Calculated properties

At the RPA@PBEsol level, gamma′-TiCo3 (remark: doubtful: it includes the strain energy of another functional's geometry) shows an E_f of -0.21 eV per atom.